Compound	Space group	System	Functional	Remark	Highest stable charge [e]
zinc-blende InSb	F-43m	Ti_{i}	r²SCAN+rVV10 with HSE06 band edges	a lower state may be missing; a charge may not be stable; a further charge may be stable; this method missed its lab check	3
3C-SiC	-	W_{C}	r²SCAN with HSE06 band edges	a charge may not be stable; a further charge may be stable	4